Computed values

formula  symmetry  system  theory  result
cubic thulium iron phosphide Tm6Fe6P17  I-43m, no. 217  -  DFT (PBE)  lattice parameter a 9.909 Å
Ba2HgZnO4  P2  -  DFT (PBE)  lattice parameter a 7.236 Å; b 6.038 Å; lattice parameter c 10.47 Å; ρ 6.581 g/cm³; average nearest-neighbor distance 2.154 Å; ∠(a, c) of the conventional cell 90.20 deg
trigonal tantalum niobium carbide TaNb2C3  P-3m1, no. 164  -  DFT (PBE)  lattice parameter a 3.165 Å; lattice parameter c 7.759 Å; ρ 9.939 g/cm³; average nearest-neighbor distance 2.233 Å; minimum distance from Nb to its nearest neighbors 2.234 Å; longest center-to-vertex distance in the Nb coordination polyhedron 2.250 Å
monoclinic hafnium titanium nitride HfTi5N6  C2/m, no. 12  +0.8% uniaxial strain along [100]  DFT (PBEsol)  lattice parameter a 9.610 Å; b 4.260 Å; lattice parameter c 6.026 Å; ρ 7.122 g/cm³; average nearest-neighbor distance 2.093 Å; minimum distance from N to its nearest neighbors 2.064 Å